We ran HSE06 on r2SCAN geometries on an H atom (of a hydroxyl; nearest O at 0.977 and 1.74 Å; its O has Zn at 1.92 Å (which has 3 O), Zn at 1.96 Å (4 O), Zn at 2.38 Å (6 O)) at interstitial H (charge -1; as a hydroxyl; nearest metals Zn at 2.4 Å, Zn at 2.5 Å, Ga at 2.6 Å, Ga at 2.7 Å and Zn at 2.7 Å) in non-crystalline Ga-Zn oxide of metal composition Ga:Zn = 1:1 (remark: such values missed their lab check, which had only other elements; a learned potential made the glass; metals trap two of the electrons; includes a lasting rearrangement of the glass) and found that its ²H quadrupole coupling C_Q (eQV_zz/h) is 0.249 MHz and its quadrupole asymmetry parameter η is 0.04.
When an H atom (of a hydroxyl; nearest O at 0.980 and 2.34 Å; its O has Zn at 2.00 Å (which has 4 O), In at 2.14 Å (5 O), In at 2.15 Å (5 O); H at 1.58 Å) at an O vacancy with two H 3.6 and 3.9 Å away (charge +2; as one H on metal and a hydroxyl; the missing O was bonded to 1 In and 3 Zn; the metals nearest to the vacant site are Zn at 1.7 Å, Zn at 2.2 Å, Zn at 2.2 Å, In at 2.5 Å and Zn at 3.0 Å) in amorphous oxide with a metal composition of In:Ga:Zn = 2:1:3 is calculated with HSE06 on r2SCAN geometries (remark: such values missed their lab check, which had only other elements; a learned potential made the glass), the ²H quadrupole coupling C_Q (eQV_zz/h) is 0.252 MHz and the quadrupole asymmetry parameter η is 0.04.
We ran LAK on r2SCAN geometries on an H atom (neighbours Ga at 1.59 Å (which has 4 O), Ga at 1.96 Å (3 O); nearest O at 2.49 and 2.53 Å) at an O vacancy holding one H (charge -1; as H on metal; the missing O was bonded to 2 In and 2 Ga; nearest metals Ga at 1.6 Å, In at 2.1 Å, Ga at 2.2 Å, In at 2.8 Å and Zn at 3.4 Å) in amorphous In-Ga-Zn oxide (In:Ga:Zn = 3:2:1) (remark: such values missed their lab check, which had only other elements; a learned potential made the glass; it may ionize in a larger cell; metals trap two of the electrons, and in HSE06 such forms are almost never as stable as charge +1) and found that its ²H quadrupole coupling C_Q (eQV_zz/h) is 0.079 MHz and its quadrupole asymmetry parameter η is 0.18.
When an H atom (neighbours Ga at 1.58 Å (which has 3 O), Zn at 1.85 Å (4 O); nearest O at 2.45 and 2.61 Å) at interstitial H (charge -1; as H on metal; nearest metals Ga at 1.6 Å, Zn at 1.9 Å, Ga at 3.0 Å, Ga at 3.2 Å and Ga at 3.2 Å) in non-crystalline Ga-Zn oxide of metal composition Ga:Zn = 5:1 is calculated with r²SCAN (remark: such values missed their lab check, which had only other elements; a learned potential made the glass; usually not the lowest form at this charge), the ²H quadrupole coupling C_Q (eQV_zz/h) is 0.083 MHz and the quadrupole asymmetry parameter η is 0.16.
When an H atom (neighbours Zn at 1.62 Å (which has 3 O), In at 2.00 Å (5 O); nearest O at 2.52 and 2.53 Å) at an O vacancy with one H 3.9 Å away (charge -1; as H on metal; the missing O was bonded to 2 In and 1 Zn; the metals nearest to the vacant site are Ga at 1.1 Å, Zn at 1.8 Å, Zn at 2.0 Å, In at 3.3 Å and Zn at 3.4 Å) in amorphous oxide with a metal composition of In:Ga:Zn = 3:1:1 is calculated with LAK on r2SCAN geometries (remark: such values missed their lab check, which had only other elements; a learned potential made the glass; it may ionize in a larger cell; metals trap two of the electrons, and in HSE06 such forms are almost never as stable as charge +1), the ²H quadrupole coupling C_Q (eQV_zz/h) is 0.057 MHz and the quadrupole asymmetry parameter η is 0.40.
We ran LAK on r2SCAN geometries on an H atom (neighbours Ga at 1.69 Å (which has 3 O), In at 1.87 Å (4 O); nearest O at 2.71 and 2.73 Å) at an O vacancy holding two H (charge +2; as one H on metal and a hydroxyl; the missing O was bonded to 2 In and 1 Ga; nearest metals Ga at 1.8 Å, In at 2.1 Å, In at 2.5 Å, Ga at 2.9 Å and Zn at 3.1 Å) in amorphous oxide with a metal composition of In:Ga:Zn = 2:3:1 (remark: such values missed their lab check, which had only other elements; a learned potential made the glass) and found that its ²H quadrupole coupling C_Q (eQV_zz/h) is 0.087 MHz and its quadrupole asymmetry parameter η is 0.07.
When an H atom (of a hydroxyl; nearest O at 0.972 and 2.22 Å; its O has Zn at 1.93 Å (which has 4 O), In at 2.06 Å (5 O)) at interstitial H (charge -1; as a hydroxyl; nearest metals In at 2.5 Å, Zn at 2.7 Å, Zn at 2.7 Å, In at 3.6 Å and Ga at 3.6 Å) in amorphous InGaZnO4 with a low mass density of 4.75 g cm⁻³ is calculated with r²SCAN (remark: such values missed their lab check, which had only other elements; a learned potential made the glass; metals trap two of the electrons, and in HSE06 such forms are almost never as stable as charge +1), the ²H quadrupole coupling C_Q (eQV_zz/h) is 0.275 MHz and the quadrupole asymmetry parameter η is 0.05.
When an H atom (of a hydroxyl; nearest O at 0.989 and 1.64 Å; its O has Zn at 2.04 Å (which has 5 O), Zn at 2.08 Å (4 O), In at 2.26 Å (5 O)) at interstitial H (charge -1; as a hydroxyl; nearest metals Zn at 2.4 Å, Zn at 2.5 Å, In at 2.7 Å, In at 2.9 Å and In at 3.0 Å) in amorphous oxide with a metal composition of In:Ga:Zn = 2:1:2 is calculated with r²SCAN (remark: such values missed their lab check, which had only other elements; a learned potential made the glass; it may ionize in a larger cell; metals trap two of the electrons, and in HSE06 such forms are almost never as stable as charge +1; includes a lasting rearrangement of the glass), the ²H quadrupole coupling C_Q (eQV_zz/h) is 0.218 MHz and the quadrupole asymmetry parameter η is 0.04.
We ran r²SCAN on an H atom (of a hydroxyl; nearest O at 0.982 and 1.81 Å; its O has In at 2.24 Å (which has 5 O), In at 2.29 Å (6 O), In at 2.37 Å (6 O)) at interstitial H (charge -1; as a hydroxyl; nearest metals In at 2.4 Å, In at 2.5 Å, In at 2.5 Å, In at 2.9 Å and Ga at 3.2 Å) in non-crystalline In-Ga oxide of metal composition In:Ga = 2:1 (remark: such values missed their lab check, which had only other elements; a learned potential made the glass; it may ionize in a larger cell; metals trap two of the electrons, and in HSE06 such forms are almost never as stable as charge +1; includes a lasting rearrangement of the glass) and found that its ²H quadrupole coupling C_Q (eQV_zz/h) is 0.244 MHz and its quadrupole asymmetry parameter η is 0.05.
When an H atom (of a hydroxyl; nearest O at 0.969 and 1.97 Å; its O has Ga at 1.94 Å (which has 5 O), Ga at 1.95 Å (5 O)) at interstitial H (charge +1; as a hydroxyl; nearest metals Ga at 2.5 Å, Ga at 2.6 Å, Ga at 2.6 Å, Ga at 3.1 Å and Ga at 3.2 Å) in amorphous In-Ga-Zn oxide (In:Ga:Zn = 1:4:1) is calculated with r²SCAN (remark: such values missed their lab check, which had only other elements; a learned potential made the glass), the ²H quadrupole coupling C_Q (eQV_zz/h) is 0.280 MHz and the quadrupole asymmetry parameter η is 0.03.
When an H atom (neighbours Ga at 1.55 Å (which has 4 O), Ga at 1.94 Å (3 O); nearest O at 2.44 and 2.46 Å) at an O vacancy holding one H (charge -1; as H on metal; the missing O was bonded to 3 Ga; nearest metals Ga at 1.7 Å, Ga at 1.8 Å, Ga at 2.2 Å, Zn at 2.9 Å and Ga at 3.1 Å) in amorphous Ga-Zn oxide (Ga:Zn = 2:1) is calculated with HSE06 on r2SCAN geometries (remark: such values missed their lab check, which had only other elements; a learned potential made the glass; metals trap two of the electrons), the ²H quadrupole coupling C_Q (eQV_zz/h) is 0.089 MHz and the quadrupole asymmetry parameter η is 0.06.